Simulation summary

LaNi4Zn in #65; r2SCAN meta-GGA; number of 5d electrons per lanthanum atom in filled states: 2.6; centroid of the occupied La 5d PDOS (EF = 0): -2.80 eV; number of 4f electrons per lanthanum atom in filled states: 0.3; centroid of the occupied La 4f PDOS (EF = 0): -1.76 eV; number of 3d electrons per nickel atom in filled states: 8.9; centroid of the occupied Ni 3d PDOS (EF = 0): -1.68 eV
C10H14CrN2NaO8 in C2/c; r²SCAN+rVV10; number of 3d electrons per chromium atom in filled states: 4.2; occupied Cr 3d band center relative to the valence band maximum: -1.72 eV; number of 2p electrons per carbon atom in filled states: 2.5; occupied C 2p band center relative to the valence band maximum: -5.93 eV; number of 2p electrons per oxygen atom in filled states: 4.7; occupied O 2p band center relative to the valence band maximum: -3.74 eV
BaMgAg2 in #59; r2SCAN meta-GGA; spectral width of the hyperbolic regime: 0.00 eV; mean ε2 over 800–2500 nm (interband only, no Drude term): 25
Sr2InF7 in #14; r2SCAN meta-GGA; band-gap shift per unit pressure: 33.5 meV/GPa; calculated volumetric deformation potential of the energy gap: -2.43 eV; calculated volume deformation potential of the minimum direct band gap: -2.41 eV; bulk modulus (K): 72.6 GPa
CsCoBr3 in #12; r²SCAN+U+rVV10; ΔHf: -1.24 eV/atom
EuZrP2 in R-3m; r2SCAN meta-GGA; number of 5d electrons per europium atom in filled states: 1.9; number of 4f electrons per europium atom in filled states: 6.7; centroid of the occupied Eu 4f PDOS (EF = 0): -0.30 eV; number of 4d electrons per zirconium atom in filled states: 2.8; number of 3p electrons per phosphorus atom in filled states: 3.8; centroid of the occupied P 3p PDOS (EF = 0): -2.71 eV
Rb2Er2ZrS6 in #12; r²SCAN+rVV10 shifted to the HSE06 gap; index of refraction at 589 nm for light polarized perpendicular to the ab-plane: 2.22; a-axis refractive index at 589 nm: 2.44; nb(589 nm): 2.45
CaCu2In4 in #62; r2SCAN meta-GGA; average volume of calcium atoms by Bader partitioning: 14.2 Å³; average volume of copper atoms by Bader partitioning: 18.0 Å³; average volume of indium atoms by Bader partitioning: 24.2 Å³